{"compound": "EuB6", "space_group": "Pm-3m", "method": "GGA-PBE", "calculated band gap [eV]": 0.00}
{"compound": "CrRbSe2", "space_group": "R-3m", "method": "r²SCAN", "calculated band gap [eV]": 1.26}
{"compound": "Co3O6Sb", "space_group": "R3", "method": "r2SCAN+U", "calculated band gap [eV]": 2.43}
{"compound": "B2GeMgO6", "space_group": "R-3", "method": "HSE", "calculated band gap [eV]": 6.66}